rev-vdW-DF2//r²SCAN+rVV10 predicts that the reaction Ru(tmm)(CO)3 → Ru(CO)3* + tmm* (Ru(tmm)(CO)3 = tricarbonyl(trimethylenemethane)ruthenium) at a full inhibitor layer of p-toluidine (bound by toluidine → C7H8N* + ½ H2; 4.0 per nm²), less one molecule per cell, on bare Cu(111) surface (supercell area of 1.48 nm²) (remark: not checked against measurements; the inhibitors move aside, over an unknown barrier) has a reaction energy (from the separated reactants to the adsorbed products) of 0.19 eV.
transition-state theory on ωB97M-V//r²SCAN+rVV10 gives the reaction O-[C10H23Si]* + HfCp(NMe2)3 → O-Hf(C5H5)(NMe2)2* + [C10H23Si]NMe2 (HfCp(NMe2)3 = (cyclopentadienyl)tris(dimethylamido)hafnium) at a full inhibitor layer of (dimethylamino)dimethyl(octyl)silane (bound by SiMe2(nOct)(NMe2) + H* → SiC10H23* + C2H7N; 2.8 per nm²), less one molecule per cell, on amorphous SiO2 with 4.1 OH per nm² (1.45 nm² cell, gas at 10 Pa) (remark: not checked against measurements; one patch of a glass that a learned potential made; the reference layer relaxed to a lower form; the slab has a lower form; with estimated vibrations) a log10 of the net rate per site in s⁻¹, ignoring competing reactions (150 °C) of -26.2, a log10 of the net rate per site in s⁻¹, ignoring competing reactions (250 °C) of -22.4 and a log10 of the net rate per site in s⁻¹, ignoring competing reactions (350 °C) of -19.7.
RPBE//r²SCAN+rVV10 gives the reaction Hf(NEtMe)4 → Hf(NEtMe)3* + NEtMe* (Hf(NEtMe)4 = tetrakis(ethylmethylamido)hafnium) on bare Co(0001) surface (supercell area of 1.47 nm²) (remark: r2SCAN+rVV10 missed its lab check on barriers; from a constrained structure, not a true saddle) an activation barrier (from the adsorbed state) of -0.09 eV and a transition-state energy (relative to the separated reactants) of 1.21 eV.
HSE06-D3(BJ)//r²SCAN+rVV10 predicts that the reaction O-H* + MoF6 → O-MoF5* + HF on aminated monoclinic HfO2(001), with 3.8 bridging NH2 and 3.8 bridging OH per nm² (1.06 nm² cell) (remark: r2SCAN+rVV10 missed its lab check on barriers; a lower path may exist; includes a surface proton's move; the slab has a lower form) has an activation barrier (from the adsorbed state) of 0.84 eV.
transition-state theory on r²SCAN+rVV10 predicts that the reaction C6H9* + H2O → BuCCH + OH* at a full inhibitor layer of 1-hexyne (bound by BuCCH → C6H9* + ½ H2; 6.3 per nm²) on bare Ru(0001) surface (1.57 nm² slab cell, gas phase at 10 Pa) (remark: this method missed its lab check on layers' densities and losses; other bonds change too) has a Arrhenius activation energy of desorption of the gaseous product (250 °C) of 1.85 eV, a log10 of the prefactor of desorption of the gaseous product in s⁻¹ (250 °C) of 20.1 and a log10 of the rate constant of desorption of the gaseous product in s⁻¹ (250 °C) of 2.3.
transition-state theory on rev-vdW-DF2//r²SCAN+rVV10 gives the reaction Hf(OtBu)4 → C16H35HfO4* + H* (by C-H scission, with the H going to the surface's N; Hf(OtBu)4 = tetrakis(tert-butoxo)hafnium) on bare TiN(100) (1.78 nm² cell, gas at 10 Pa) (remark: this method missed its lab check on sticking probabilities; the product can fall back, so it assumes a further step that takes 1 s; the product is barely a minimum) a log10 of the net rate per site in s⁻¹, ignoring competing reactions (150 °C) of -15.4, a log10 of the net rate per site in s⁻¹, ignoring competing reactions (250 °C) of -12.5, a log10 of the net rate per site in s⁻¹, ignoring competing reactions (350 °C) of -10.6 and a log10 of the net rate per site in s⁻¹, ignoring competing reactions (450 °C) of -10.5.
transition-state theory on r²SCAN+rVV10 gives HfCl4 adsorbed on a full inhibitor layer of iodoethane (bound by EtI → C2H4* + I* + ½ H2; 2.7 per nm²), less one molecule per cell, on bare W(110) (1.48 nm² cell) (remark: not checked against measurements; the inhibitors move aside, over an unknown barrier; the reference layer relaxed to a lower form; with estimated vibrations) a log10 of the prefactor of molecular desorption in s⁻¹ (250 °C) of 18.3 and a log10 of the rate constant of molecular desorption in s⁻¹ (250 °C) of -0.4.
r²SCAN+rVV10 gives the reaction RuCp2 → C10H9Ru* + H* (by C-H scission; RuCp2 = bis(cyclopentadienyl)ruthenium) on bare Ir(111) surface (supercell area of 1.02 nm²) (remark: this method missed its lab check on barriers; a higher saddle may lie on the way; crowded by its periodic images; the adsorbed molecule has a nearly broken bond) an activation barrier (from the adsorbed state) of 1.34 eV.
transition-state theory on rev-vdW-DF2//r²SCAN+rVV10 gives tricarbonyl(trimethylenemethane)ruthenium adsorbed on (0001) surface of β-Si3N4 bearing 6.0 Si-H bonds and 6.0 NH groups per square nanometer (1.50 nm² slab cell, gas phase at 10 Pa) (remark: not checked against measurements) a log10 of the equilibrium fractional coverage by the intact molecule, ignoring reactions (250 °C) of -9.4.
r²SCAN+rVV10 gives the reaction Si-H* + Ru(tmm)(CO)3 → Si-Ru(CO)3(tmm·H)* (Ru(tmm)(CO)3 = tricarbonyl(trimethylenemethane)ruthenium) at a full inhibitor layer of butanethiol (bound by BuSH + NH2* → C4H9S* + NH3; 3.4 per nm²) on (2×1)-reconstructed Si(100) with each dimer capped by one NH2 and one H (NH2 groups all on the same side of the row) (supercell area of 1.18 nm²) (remark: an unconfirmed saddle) a reacting H-C distance at the transition state of 1.33 Å, a reacting Ru-Si distance at the transition state of 4.96 Å, a reacting Si-H distance at the transition state of 1.87 Å and a reacting Ru-C distance at the transition state of 3.08 Å.
transition-state theory on rev-vdW-DF2//r²SCAN+rVV10 gives bis(ethylcyclopentadienyl)ruthenium adsorbed on a full inhibitor layer of butylphosphonic acid (bound by BuPO3H2 + OH* → PC4H10O3* + H2O; 3.8 per nm²) on OH-terminated disordered RuO2 layer on Ru(0001) at 3.8 OH/nm², modelling native ruthenium oxide (1.57 nm² slab cell, gas phase at 10 Pa) (remark: not checked against measurements; its electronic state is in doubt; one patch of a glass that a learned potential made; with estimated vibrations) a log10 of the equilibrium fractional coverage by the intact molecule, ignoring reactions (250 °C) of -8.0.
transition-state theory on HSE06-D3(BJ)//r²SCAN+rVV10 gives the reaction Ru(PhEt)(Et-chd) → Ru(PhEt)* + Et-chd (Ru(PhEt)(Et-chd) = (1-ethyl-1,4-cyclohexadiene)(ethylbenzene)ruthenium) on pristine amorphous Al2O3 (1.11 nm² slab cell, gas phase at 10 Pa) (remark: not checked against measurements; one patch of a glass that a learned potential made) a Arrhenius activation energy of desorption of the gaseous product (250 °C) of 0.97 eV and a log10 of the rate constant of desorption of the gaseous product in s⁻¹ (250 °C) of 7.4.
transition-state theory on rev-vdW-DF2//r²SCAN+rVV10 gives the reaction O-H* + Hf(NMe2)4 → O-Hf(NMe2)3* + HNMe2 (Hf(NMe2)4 = tetrakis(dimethylamido)hafnium) at a full inhibitor layer of 3-hexyne (bound by hexyne + H* → C6H11*; 2.8 per nm²), less one molecule per cell, on wurtzite CoO(0001) with 5.7 bridging OH per nm² (a model of cobalt's native oxide) (1.40 nm² cell, gas at 10 Pa) (remark: not checked against measurements; from a constrained structure, not a true saddle; the separated products may be too high; the top may be a constrained point on the way into the layer; this method nearly closes the oxide's gap; with estimated vibrations) a log10 of the net rate per site in s⁻¹, ignoring competing reactions (150 °C) of -4.2, a log10 of the net rate per site in s⁻¹, ignoring competing reactions (250 °C) of -4.1 and a log10 of the net rate per site in s⁻¹, ignoring competing reactions (350 °C) of -3.9.
transition-state theory on r²SCAN+rVV10 predicts that bis(ethylbenzene)molybdenum adsorbed on amorphous Si2N2O with 1.7 NH2, 3.4 OH and 3.4 NH per nm² (1.18 nm² cell, gas at 10 Pa) (remark: not checked against measurements; one patch of a glass that a learned potential made; the slab has a lower form) has a log10 of the equilibrium fractional coverage by the intact molecule, ignoring reactions (250 °C) of -5.7.
transition-state theory on optB88-vdW//r²SCAN+rVV10 gives MoCl5 adsorbed on hydroxylated (0001) surface of wurtzite ZnO with 5.6 bridging OH groups per nm² (supercell area of 1.08 nm²) (remark: not checked against measurements; includes a rearrangement of the surface; the polar slab has an unscreened field) a Arrhenius activation energy of molecular desorption (250 °C) of 4.41 eV, a log10 of the rate constant of molecular desorption in s⁻¹ (150 °C) of -34.6, a log10 of the rate constant of molecular desorption in s⁻¹ (250 °C) of -24.5, a log10 of the rate constant of molecular desorption in s⁻¹ (350 °C) of -17.7 and a log10 of the rate constant of molecular desorption in s⁻¹ (450 °C) of -12.8.
r²SCAN+rVV10 predicts that the reaction AlCl3 → AlCl* + Cl* + Cl* on bare Mo(110) surface (supercell area of 1.12 nm²) (remark: not checked against measurements) has a reaction energy (from the separated reactants to the adsorbed products) of -3.89 eV.
transition-state theory on rev-vdW-DF2//r²SCAN+rVV10 gives the reaction Ru(C6H6)(chd·H)* + H2 → RuH(C6H6)* + chd·H2 on amorphous TiO2 with 4.1 OH per nm², carrying the product of O-H* + Ru(C6H6)(chd) → O-Ru(C6H6)(chd·H)* (1.46 nm² cell, gas at 10 Pa) (remark: not checked against measurements; a lower path may exist; one patch of a glass that a learned potential made) a Arrhenius activation energy of the reaction from the adsorbed state (250 °C) of 1.10 eV, a log10 of the rate constant of the reaction from the adsorbed state in s⁻¹ (250 °C) of 2.4, a log10 of the reverse rate constant in s⁻¹ (250 °C) of 9.4 and a log10 of the reaction probability per collision (250 °C) of -10.5.
rev-vdW-DF2//r²SCAN+rVV10 predicts that the reaction MoO2Br* + H2 → MoHOBr(OH)* on hydroxylated monoclinic ZrO2(-111) (4.5 bridging OH per nm²) bearing the product of O-H* + MoO2Br2 → O-MoO2Br* + HBr (supercell area of 1.33 nm²) (remark: not checked against measurements) has an activation barrier (from the adsorbed state) of 1.72 eV, a transition-state energy (relative to the separated reactants) of 1.58 eV and a reaction energy (from the separated reactants to the adsorbed products) of 0.46 eV.
transition-state theory on r²SCAN+rVV10 predicts that MoO2Cl2 adsorbed on a full inhibitor layer of bis(dimethylamino)dimethylsilane (bound by SiMe2(NMe2)2 → SiC4H12N* + C2H6N*; 1.3 per nm²), less one molecule per cell, on clean c-TaN(100), distorted (supercell area of 1.54 nm²) (remark: not checked against measurements; its electronic state is in doubt; the ideal slab's distortion is peculiar to this cell; with estimated vibrations) has a Arrhenius activation energy of molecular desorption (400 °C) of 6.71 eV, a log10 of the prefactor of molecular desorption in s⁻¹ (400 °C) of 19.8, a log10 of the rate constant of molecular desorption in s⁻¹ (250 °C) of -44.9, a log10 of the rate constant of molecular desorption in s⁻¹ (400 °C) of -30.5 and a log10 of the rate constant of molecular desorption in s⁻¹ (550 °C) of -21.3.
r²SCAN+rVV10 gives the reaction Ru(EtCp)* + H2 → RuH(EtCp)* + H* (with that H on an atom that held the fragment) on amorphous Ta2O5 (4.7 OH per nm²) after chemisorption of (ethylcyclopentadienyl)(dimethylpentadienyl)ruthenium as O-Ru(EtCp)* at O-H* sites with release of Hdmpd (supercell area of 1.27 nm²) (remark: one patch of a glass that a learned potential made; the precursor's own reaction is doubtful; the slab has a lower form) a length of the new H-O bond in the product of 0.98 Å and a length of the new Ru-H bond in the product of 1.63 Å.